PdAgZn2 [Fm-3m], (110) surface, 4.3 Å film / hybrid DFT (HSE06) / calculated band gap E_g: 0.0 eV
Ru2Co3, (100) film, about 11 Å thick ({211} on the underlying cubic axes), with Ag for the outermost Ru / HISS (remark: doubtful) / work function: 4.2 eV
MgTiZn2, (110) film, about 9 Å thick, with Al for the outermost Mg / HISS / calculated band gap E_g: 0.0 eV
tetragonal ordered Hf0.5Ti1.5Cu [P4mm], (110) slab, 8.4 Å film / DFT (r2SCAN) / density of states within about 0.2 eV of the Fermi energy: 1.230 states/eV per atom